CsCaP (space group R-3m) by r2SCAN+rVV10 -> density 3.09 g/cm³, energy above competing phases 125 meV/atom, cohesive energy 3.06 eV/atom
Tl2SnF6 (space group P-3m1) by DFT (r2SCAN) -> density 7.02 g/cm³, energy above competing phases -56 meV/atom, cohesive energy 3.88 eV/atom
KAcRh4As4 (space group P4/mmm) by r2SCAN+rVV10 -> density 7.93 g/cm³, energy above competing phases 50 meV/atom, cohesive energy 4.84 eV/atom, states at Fermi level 0.51 per eV per atom
Hf2CS2 (space group R3m), spin polarization neglected by r2SCAN+rVV10 -> density 7.90 g/cm³, cohesive energy 6.65 eV/atom, states at Fermi level 0.149 per eV per atom
Ra5Nb2O9(O2) (space group Cm) by DFT (r2SCAN) -> density 7.98 g/cm³, cohesive energy 5.70 eV/atom
LiOH (space group P4_2) by DFT (r2SCAN) -> density 1.63 g/cm³, energy above competing phases 48 meV/atom, cohesive energy 3.85 eV/atom; vs experiment: LiOH (P4/nmm): density 1.46 g/cm³ (293 K), cohesive energy 1111.1 kJ/mol (standard enthalpy of atomisation at 298 K)
K2BaTe2 (space group P-3m1) by r2SCAN+rVV10 -> density 3.64 g/cm³, energy above competing phases 47 meV/atom, cohesive energy 3.34 eV/atom
BaRu4B4 (space group P4_2/n) by DFT (r2SCAN) -> density 8.25 g/cm³, energy above competing phases 74 meV/atom, cohesive energy 6.06 eV/atom, states at Fermi level 0.73 per eV per atom
BaCaPd (space group P4/nmm) by DFT (r2SCAN) -> density 4.75 g/cm³, energy above competing phases 56 meV/atom, cohesive energy 3.19 eV/atom, states at Fermi level 0.54 per eV per atom
α-CsCl (space group Pm-3m) by r2SCAN+rVV10 -> density 4.10 g/cm³, energy above competing phases -361 meV/atom, cohesive energy 3.39 eV/atom; vs experiment: density 3.99 g/cm³ (CsCl structure, 295 K), cohesive energy 3.23 eV per atom
KNa3HgO3 (space group P4/nmm) by DFT (r2SCAN) -> density 4.08 g/cm³, energy above competing phases 16 meV/atom, cohesive energy 2.88 eV/atom
cubic double perovskite Sr2AlSbO6 by DFT (r2SCAN) -> density 5.94 g/cm³, energy above competing phases -26 meV/atom, cohesive energy 5.44 eV/atom
MgHfPd (space group P4/nmm) by DFT (r2SCAN) -> density 9.28 g/cm³, energy above competing phases -16 meV/atom, cohesive energy 4.60 eV/atom, states at Fermi level 0.52 per eV per atom
Ba2GdAlO5 (space group P21/m) by DFT (r2SCAN) -> density 6.10 g/cm³, cohesive energy 6.17 eV/atom
LaCuIn (space group P-62m) by DFT (r2SCAN) -> density 7.46 g/cm³, energy above competing phases -7 meV/atom, cohesive energy 3.87 eV/atom, states at Fermi level 0.56 per eV per atom
Ca5Pd2Ge (space group I4/mcm) by DFT (r2SCAN) -> density 3.81 g/cm³, energy above competing phases 29 meV/atom, cohesive energy 3.44 eV/atom, states at Fermi level 0.51 per eV per atom